DFT results

At the HSE06 level, YAlSb2O8 (space group P2/c) shows a heat of formation of -2.29 eV atom⁻¹. At the a calculation of effective masses (r2SCAN on HSE06's structure, without spin-orbit coupling) level, LaIn3O6 (space group R3) shows a mh* along the lightest direction of 2.46 m₀, a mh* along the heaviest direction of 11.97 m₀, a splitting between the top two valence bands at the VBM of 0.25 eV, a closest approach in energy of the next band to the lowest conduction band in the vicinity of the CBM of 3.01 eV and a smallest separation ΔE_min to the next band for near-edge hole states of 0.09 eV.